According to LDA, a neutral titanium antisite on the zirconium site (Ti(Zr)) in a sheet of Zr₂TiSe₆ (36-atom supercell) (remark: doubtful) has a vacuum work function of 5.61 eV.
At the r²SCAN+rVV10 level, the (110) surface of Ru3Ir2NiAl2 (P4/mmm) (9.6 Å film) shows a vacuum work function of 5.09 eV.
At the BEEF-vdW level, a (001) slab of monoclinic CrRu₂ (C2/m) (18.1 Å thin film) shows a vacuum work function of 4.99 eV.
At the mBEEF level, the (100) surface of La2Ni2Ga (P4/mbm) (10.8 Å film) shows a vacuum work function of 2.54 eV.
According to rev-vdW-DF2, a (010) slab of orthorhombic HfPt₃Pd₄ (Immm) (6.0 Å thin film) has a vacuum work function of 5.15 eV.
According to PBEsol, a (11-20) slab of trigonal AgAuPdSn (P3m1) (6.2 Å thin film) has a vacuum work function of 4.47 eV.
At the HSE12s level, the (11-20) surface of Hf2InC (R3m) (8.2 Å film) shows a vacuum work function of 3.35 eV.
Measurements on Sn (hexagonal) find a work function of 4.38 eV (photoelectric effect). At the r2SCAN level, a (0001) slab of hcp elemental tin (10.6 Å thin film) shows a vacuum work function of 4.25 eV.
At the BLYP level, a (11-20)-oriented film of Ni₂CuIn₂ (≈8-Å-thick layer, indices in the ordered crystal's lattice basis) shows a vacuum work function of 3.84 eV.
According to r²SCAN+D3(BJ)-ATM, a (110) slab of cubic Y₂PdGa (Fm-3m) (9.9 Å thin film) has a vacuum work function of 3.38 eV.
At the HSE06 level, a (100) slab of tetragonal FePd₂Ni₅ (I4/mmm) (7.3 Å thin film) shows a vacuum work function of 4.46 eV.
At the PBEsol level, a (110)-oriented film of La₂AuGe (thickness ≈ 10 Å, indices referred to the ordered cell, Ce substituted for the outermost La) shows a vacuum work function of 2.95 eV.
At the HSE06 level, the (100) surface of Cu3In (I4/mmm) (7.6 Å film) shows a vacuum work function of 4.26 eV.
At the HSE06 level, the (101) surface of Pd5Ni (P4/mmm) (5.3 Å film) shows a vacuum work function of 4.88 eV.
At the HISS level, a (11-20) slab of rhombohedral Zr₃N₂ (R3m) (8.0 Å thin film) shows a vacuum work function of 3.27 eV.
According to PBEsol, a (10-10)-oriented film of CaLa₂Te₃ (film thickness ~12 Å, {211}-oriented with respect to the parent cubic axes, Ce in place of the outermost La) has a vacuum work function of 3.34 eV.
At the r²SCAN+D3(BJ) level, an isolated sheet of monoclinic HfTaTi₂Se₈ (Cm) (layer count 1) shows a vacuum work function of 5.19 eV.
According to PBEsol, a (110) slab of orthorhombic NiSnSb (Pmn2₁) (8.7 Å thin film) has a vacuum work function of 4.44 eV.
According to PBEsol, Si substituting for P in a sheet of MgPSe3 (7.14% Si) has a vacuum work function of 6.04 eV.
At the PBEsol level, a (11-20) slab of hexagonal Au₂CuSn₃ (P6₃22) (3.7 Å thin film) shows a vacuum work function of 4.41 eV.
According to optPBE-vdW, a (11-20) slab of rhombohedral MnFeNi₂ (R3m) (7.3 Å thin film) (remark: doubtful) has a vacuum work function of 4.47 eV.
At the PBEsol level, the (110) surface of ScNbP (Pnma) (9.4 Å film) shows a vacuum work function of 3.63 eV.
According to BLYP, a neutral tin-site vacancy (V(Sn)) (site 2 of 2) in a sheet of SnBiSbTe₄ (28-atom supercell) has a vacuum work function of 4.85 eV.
At the PBEsol level, a (110) slab of tetragonal MnFe₂Pt₂Ni (P4/mmm) (7.6 Å thin film) (remark: not the ground state) shows a vacuum work function of 4.83 eV.
According to HSE06, the (10-10) surface of Mg5Cu (P-62m) (9.2 Å film) has a vacuum work function of 3.51 eV.
At the HSE06 level, a (11-20)-oriented film of CuCoS₂ (thickness ≈ 12 Å, indices referred to the ordered cell, Zn substituted for the outermost Co) (remark: doubtful: this k-mesh is coarse for a metal) shows a vacuum work function of 5.84 eV.
At the r2SCAN level, the (010) surface of TiBi2 (Fddd) (5.1 Å film) shows a vacuum work function of 4.10 eV.
According to HSE06, a (100)-oriented film of Y₈Ti (film thickness ~10 Å, {110}-oriented with respect to the parent cubic axes, Sc in place of the outermost Y) has a vacuum work function of 3.40 eV.
According to PBEsol, a (100) slab of tetragonal YCu₄As₂ (P4₂/mnm) (11.0 Å thin film) has a vacuum work function of 4.66 eV.
At the PBEsol level, a (100)-oriented film of LaIr₂Al₂ (thickness ≈ 8 Å, indices referred to the ordered cell, In substituted for the outermost Al) shows a vacuum work function of 3.94 eV.
At the r2SCAN level, the (111) surface of Zr6In2N (Fm-3m) (5.1 Å film) shows a vacuum work function of 4.16 eV.
At the HSE06 level, a (001) film of MnNi2 (about 11 Å thick ({100} on the underlying cubic axes), with Fe for the outermost Mn) shows a vacuum work function of 4.49 eV.